First-principles data

Q: What does RPBE give for a Mn2AlSi(112) slab (space group I4/mmm)?
A: The adsorption energy of H by RPBE is -0.39 eV.

Task: estimate the RPBE result for an AgCuZnGeTe4(110) slab (space group I-4).
Answer: adsorption energy of H by RPBE 0.36 eV

Q: What does RPBE give for a Zr2Ni3(101) slab (space group Fdd2)?
A: The adsorption energy of H by RPBE is -0.66 eV, the adsorption energy of OH by RPBE is -1.854 eV and the adsorption energy of H less that of OH by RPBE is 1.20 eV.

Q: What does RPBE give for a FeRh6Ga5(100) slab (space group Cmmm) (slab: large)?
A: The adsorption energy of H by RPBE is -0.39 eV, the adsorption energy of S by RPBE is -1.43 eV and the adsorption energy of H less that of S by RPBE is 1.04 eV.

Q: What does RPBE give for a LaRh5Si2(103) slab (space group Immm)?
A: The adsorption energy of H by RPBE is -0.633 eV.

Q: What does RPBE give for a ZrTe(10-10) slab (space group P-6m2) (slab: large)?
A: The adsorption energy of H by RPBE is -1.24 eV.

Q: What does RPBE give for a Sc2GaAs(010) slab (space group Cmcm)?
A: The adsorption energy of H by RPBE is 0.85 eV.

Task: estimate the RPBE result for a ZrTaC(100) slab (space group C2/m).
Answer: adsorption energy of H by RPBE -1.288 eV

Q: What does RPBE give for a ZrFe2Si2(001) slab (space group I4/mmm) (remark: relaxed again to a c axis 11% shorter than its try's)?
A: The adsorption energy of H by RPBE is -0.19 eV.

Q: What does RPBE give for the (011) surface of orthorhombic PtSi (space group Pnma)?
A: The adsorption energy of H by RPBE is -0.62 eV.

Task: estimate the RPBE result for Ta4C3 (space group R3m).
Answer: adsorption energy of H by RPBE -0.938 eV

Task: estimate the RPBE result for a BiSc3Te2(01-12) slab (space group R-3m).
Answer: adsorption energy of H by RPBE -0.66 eV

Q: What does RPBE give for a rocksalt ScN(100) slab (space group Fm-3m)?
A: The adsorption energy of H by RPBE is 0.05 eV.

Task: estimate the RPBE result for Tb3Cu2Ge4 (space group C2/m) (remark: −0.85 eV and −0.76 eV on other faces).
Answer: adsorption energy of H by RPBE -0.25 eV

Task: estimate the RPBE result for the (010) surface of CaPt (space group Cmcm).
Answer: adsorption energy of H by RPBE -0.66 eV, adsorption energy of CH3 by RPBE 0.51 eV and adsorption energy of H less that of CH3 by RPBE -1.17 eV

Task: estimate the RPBE result for the (10-10) surface of CaCu5-type SrCu5 (space group P6/mmm) (remark: relaxed again to a volume 8% larger than its try's).
Answer: adsorption energy of H by RPBE -0.48 eV, adsorption energy of O by RPBE -1.13 eV and adsorption energy of H less that of O by RPBE 0.65 eV